First-principles data

DFT (r2SCAN) predicts that the (010) surface of Cs2Ge3Te5 (space group C2/m) (6.5 Å film) has a surface energy of 0.21 J/m2.
DFT (PBEsol) predicts that a (101)-oriented surface of La₃MgY₂ (space group P4/mmm) (t_film = 10.6 Å) has a surface energy of 0.98 J/m2.
hybrid DFT (HSE06) predicts that a (010)-oriented surface of Au₂PdSb₂Sn₂ (space group C2/m) (t_film = 10.6 Å) (remark: doubtful: it includes the strain energy of another functional's geometry) has a surface energy of 0.70 J/m2.
DFT (r2SCAN) predicts that a (11-20)-oriented surface of Cl₆CsHgIn (space group P312) (t_film = 10.1 Å) has a surface energy of 0.14 J/m2.
PET-OMAD-S (machine-learned potential) predicts that the (110) surface of KAuC2 (space group P4/mmm) (6.0 Å film) has a surface energy of 0.13 J/m2.
r2SCAN+SOC gives the (110) surface of MgZn2Te3 (space group Cmc21) (12.8 Å film) (remark: doubtful: it includes the strain energy of another functional's geometry) a surface energy of 0.29 J/m2.
WC gives a (010)-oriented surface of As₂Ca (space group P2₁/m) (t_film = 5.7 Å) (remark: doubtful: it includes the strain energy of another functional's geometry) a surface energy of 0.86 J/m2.
PET-OMAD-S (machine-learned potential) predicts that a (110)-oriented surface of AgGa₂Pd₈ (space group C2/m) (t_film = 7.6 Å) has a surface energy of 1.66 J/m2.
SevenNet-0 (machine-learned potential) predicts that a (11-20)-oriented surface of Ru₄Ti₃W (space group R-3m) (t_film = 6.5 Å) has a surface energy of 1.85 J/m2.
hybrid DFT (HSE06) gives a (110)-oriented surface of AlIn₄Mg₅ (space group P4/mmm) (t_film = 8.9 Å) (remark: doubtful: it includes the strain energy of another functional's geometry) a surface energy of 0.65 J/m2.
PET-OMAD-S (machine-learned potential) gives a (11-20)-oriented surface of Al₅As₂Sb₃ (space group R3m) (t_film = 4.2 Å) a surface energy of 0.56 J/m2.
SevenNet-l3i5 (machine-learned potential) predicts that the (001) surface of Ta2Mo (space group P4/nmm) (9.8 Å film) has a surface energy of 2.34 J/m2.
DFT (r2SCAN) gives a (010)-oriented surface of Ca₂S₆SnZr (space group P2₁/c) (t_film = 7.0 Å) (remark: doubtful: it includes the strain energy of another functional's geometry) a surface energy of 0.61 J/m2.
PET-OMat-S (machine-learned potential) predicts that a (110)-oriented surface of Co₂Fe₃Ni (space group P4mm) (t_film = 3.5 Å) has a surface energy of 2.41 J/m2.
N12 predicts that a (001)-oriented surface of trirutile-type F₆GeLi₂ (t_film = 8.8 Å) (remark: doubtful: it includes the strain energy of another functional's geometry) has a surface energy of 0.24 J/m2.
PET-OMat-S (machine-learned potential) predicts that a (101)-oriented surface of Ge₂Ni₂Sr (space group I4/mmm) (t_film = 11.5 Å) has a surface energy of 0.92 J/m2.
PET-OMAD-S (machine-learned potential) predicts that a (010)-oriented surface of Cu₅PdY₆ (space group Cmmm) (t_film = 14.6 Å) has a surface energy of 1.01 J/m2.
r2SCAN+rVV10+SOC predicts that a (11-20)-oriented surface of Ga₂InRhSc₄ (space group R-3m) (t_film = 7.1 Å) (remark: doubtful: it includes the strain energy of another functional's geometry) has a surface energy of 1.35 J/m2.
BEEF-vdW predicts that the (101) surface of Sc2PdCu2 (space group P4/mbm) (12.3 Å film) (remark: doubtful: it includes the strain energy of another functional's geometry) has a surface energy of 1.33 J/m2.
HISS predicts that a (110)-oriented surface of AlC₂Hf (space group P4/mmm) (t_film = 6.8 Å) (remark: doubtful: it includes the strain energy of another functional's geometry) has a surface energy of 1.39 J/m2.
PET-MAD-S 1.6 (machine-learned potential) gives the (100) surface of BeGeN2 (space group Pna21) (12.9 Å film) a surface energy of 2.19 J/m2.
SCAN+rVV10 gives a (001)-oriented surface of GeNbSc (space group P4/nmm) (t_film = 22.1 Å) (remark: doubtful: it includes the strain energy of another functional's geometry) a surface energy of 1.27 J/m2.
PET-OMAD-S (machine-learned potential) gives a (110)-oriented surface of F₆K₂Ni (space group Fm-3m) (t_film = 11.4 Å) a surface energy of 0.18 J/m2.
SG4 predicts that a (001)-oriented surface of Au₂In₆Pd (space group Immm) (t_film = 6.9 Å) (remark: doubtful: it includes the strain energy of another functional's geometry) has a surface energy of 0.79 J/m2.